DFT results

WZrO5 in I4mm by PBEsol → unit-cell parameter a 5.298 angstrom, unit-cell parameter c 9.716 angstrom, calculated density 4.323 g/cm3, avg. NN distance rNN 1.871 angstrom, d_min(O–first shell) 1.814 angstrom, longest O bond length in the first coordination shell 2.021 angstrom
Nb2AsP in Imm2, -1.5% biaxial strain in the (001) plane by LDA → unit-cell parameter a 3.285 angstrom, unit cell dimension b 3.327 angstrom, unit-cell parameter c 11.56 angstrom, calculated density 7.672 g/cm3, avg. NN distance rNN 2.511 angstrom, d_min(P–first shell) 2.493 angstrom
WHf4C5 in R-3m, +1% isotropic strain within the (0001) plane by PBEsol → unit-cell parameter a 3.245 angstrom, unit-cell parameter c 39.18 angstrom, calculated density 13.35 g/cm3, avg. NN distance rNN 2.271 angstrom, d_min(Hf–first shell) 2.292 angstrom, longest Hf bond length in the first coordination shell 2.311 angstrom
Fe2MnMg2O5 in P1 by PBE+U → unit-cell parameter a 4.334 angstrom, unit cell dimension b 5.322 angstrom, unit-cell parameter c 5.355 angstrom
Sn2Cu3Ni3 in R-3m by PBE → unit-cell parameter a 4.250 angstrom, unit-cell parameter c 21.10 angstrom, calculated density 9.119 g/cm3, avg. NN distance rNN 2.590 angstrom, d_min(Sn–first shell) 2.584 angstrom, longest Sn bond length in the first coordination shell 3.054 angstrom
Mn2K2Ge2O7 in P-31m by PBE+U → unit-cell parameter a 5.407 angstrom, unit-cell parameter c 6.979 angstrom
SnHfZrPb3O9 in Pm, +1% [100] uniaxial strain by PBEsol → unit-cell parameter a 5.972 angstrom, unit cell dimension b 4.102 angstrom, unit-cell parameter c 9.180 angstrom, calculated density 9.007 g/cm3, avg. NN distance rNN 2.101 angstrom, d_min(Hf–first shell) 1.989 angstrom
Si3GeO8 in C2 by PBE → unit-cell parameter a 7.206 angstrom, unit cell dimension b 7.203 angstrom, unit-cell parameter c 7.106 angstrom, calculated density 2.565 g/cm3, avg. NN distance rNN 1.639 angstrom, cell angle beta (conventional cell) 90.29 degrees